DFT results

Q: What does r²SCAN+rVV10 give for CaCuVTe3 (space group P21/m) (at 300 K)?
A: The cubic-to-harmonic force ratio in percent at classical thermal displacements is 24, the percent 4-phonon contribution to τ⁻¹ of heat-carrying phonons is 17 and the Wigner coherence term as a percentage of total κ_L is 14.

Task: estimate the r²SCAN + spin-orbit coupling result for conduction electrons in W2Se3S (space group P-6m2, #187) (remark: The undoped crystal's own electrons and holes change the coefficient by 10 μV/K or more up to 10¹⁸ per cm³ at 600 K and up to 10¹⁹ at 900 K, and the second set's often at heavier doping and lower temperature too. Those values hang on the gap, and on giving electrons and holes the same relaxation time. r2SCAN usually makes a gap too narrow. HSE06 gives these bands a gap of 0.77 eV).
Answer: maximum power factor divided by relaxation time at 900 K with a Seebeck coefficient magnitude of at least 100 μV/K 12 ×10¹⁰ W/(m K² s)

Task: estimate the HSE06 + spin-orbit coupling result for conduction electrons in cubic cesium cadmium chloride.
Answer: thermoelectric power (TEP) at 900 K with doping of 1e+18 per cubic centimetre -468 μV K⁻¹, thermoelectric power (TEP) at 900 K with doping of 1e+19 per cubic centimetre -274 μV K⁻¹ and thermoelectric power (TEP) at 900 K with doping of 1e+20 per cubic centimetre -107 μV K⁻¹

Task: estimate the r²SCAN + spin-orbit coupling result for hole-type charge carriers in SrPdF4 (space group I4/mcm, #140) (remark: The undoped crystal's own electrons and holes change the coefficient by 10 μV/K or more up to 10¹⁸ per cm³ at 900 K, and the second set's often at heavier doping and lower temperature too. Those values hang on the gap, and on giving electrons and holes the same relaxation time. r2SCAN usually makes a gap too narrow. HSE06 gives these bands a gap of 3.58 eV; The holes are so heavy that they may hop rather than move in bands, which the calculation assumes).
Answer: peak τ-scaled power factor σS²/τ at 300 K 6.3 ×10¹⁰ W/(m K² s), peak τ-scaled power factor σS²/τ at 600 K 4.0 ×10¹⁰ W/(m K² s) and peak τ-scaled power factor σS²/τ at 900 K 2.8 ×10¹⁰ W/(m K² s)

Task: estimate the HSE06 + spin-orbit coupling result for conduction electrons in pyrochlore-type indium disilicate.
Answer: thermoelectric power (TEP) at 600 K with doping of 1e+18 per cubic centimetre -435 μV K⁻¹, thermoelectric power (TEP) at 600 K with doping of 1e+19 per cubic centimetre -242 μV K⁻¹ and thermoelectric power (TEP) at 600 K with doping of 1e+20 per cubic centimetre -86 μV K⁻¹

Q: What does r2SCAN give for B2 cobalt aluminide (space group Pm-3m, #221)?
A: The √⟨u²⟩ per Cartesian component for Co at 0 K is 0.037 Å and the √⟨u²⟩ per Cartesian component for Al at 0 K is 0.045 Å.

Q: What does r2SCAN give for barite-type barium tetrafluoroberyllate?
A: The nearest-neighbour Be–F distance is 1.53 Å and the nearest-neighbour Ba–F distance is 2.68 Å.

Q: What does r²SCAN+rVV10 give for Sr2As (space group I4/mmm, #139)?
A: The √⟨u²⟩ per Cartesian component for Sr at 0 K is 0.049 Å and the √⟨u²⟩ per Cartesian component for As at 0 K is 0.048 Å.

Q: What does r2SCAN give for Ni3Pt (space group I4/mmm, #139)?
A: The Ni c-axis RMS displacement at 298 K is 0.070 Å, the Ni RMS displacement ⊥ c at 298 K is 0.070 Å, the Pt c-axis RMS displacement at 298 K is 0.063 Å and the Pt RMS displacement ⊥ c at 298 K is 0.062 Å.

Task: estimate the r2SCAN result for CaBiSbO6 (space group P-31c, #163) (for T = 600 K).
Answer: median mean free path of heat-carrying phonons 17 nm, median velocity of the phonons responsible for heat conduction 2.6 km/s and median relaxation time of heat-carrying phonons 6.6 ps

Task: estimate the r2SCAN result for Ca2Pt3ZnSi4 (space group P-4m2, #115).
Answer: relative increase in electrical resistivity with temperature at 300 K 0.37 % per K, volume resistivity at 77 K 4.2 μΩ-cm, electrical resistivity ρ at 300 K of a 8 nm wire oriented along the most favourable of the three axes 32 μΩ-cm, 300 K current-weighted mean free path of conduction electrons 5.7 nm, Drude scattering time τ at 300 K 7.3 fs and electronic thermal conductivity from the Wiedemann–Franz law at 300 K 30 W m⁻¹ K⁻¹

Task: estimate the r²SCAN+rVV10 result for CuGaI3Br (space group P1, #1) (remark: without LO-TO splitting).
Answer: highest optical phonon frequency at Γ 239 cm⁻¹

Q: What does r²SCAN + spin-orbit coupling give for conduction electrons in α-magnesium antimonide (remark: The undoped crystal's own electrons and holes change the coefficient by 10 μV/K or more up to 10¹⁸ per cm³ at 600 K and up to 10¹⁹ at 900 K, and the second set's often at heavier doping and lower temperature too. Those values hang on the gap, and on giving electrons and holes the same relaxation time. r2SCAN usually makes a gap too narrow. HSE06 gives these bands a gap of 0.48 eV)?
A: The thermoelectric power (TEP) at 600 K with doping of 1e+18 per cubic centimetre is -488 μV K⁻¹, the thermoelectric power (TEP) at 600 K with doping of 1e+19 per cubic centimetre is -397 μV K⁻¹, the thermoelectric power (TEP) at 600 K with doping of 1e+20 per cubic centimetre is -210 μV K⁻¹ and the thermoelectric power (TEP) at 600 K with doping of 1e+21 per cubic centimetre is -74 μV K⁻¹.

Q: What does r2SCAN give for SrCu2(BO3)2 (SCBO) (space group I-42m, #121)?
A: The spontaneous polarization P_s is 0.0 μC/cm².

Task: estimate the r2SCAN result for YPd5As (space group P4/mmm).
Answer: ħω_p,a 3.1 eV and ω_p (E ∥ c) 3.4 eV

Task: estimate the r²SCAN+U and HSE06 result for Mn2FeNbO6 (space group R3, #146).
Answer: elastic stiffness C15 0.7 GPa